Simulation summary

Within DFT-HSE06, tetragonal Zn5TeSe4 in I-4 is found to have a calculated band gap of 2.3 eV. Within DFT-HSE06, orthorhombic ZrHf2N4 in Pnma is found to have a calculated band gap of 2.0 eV.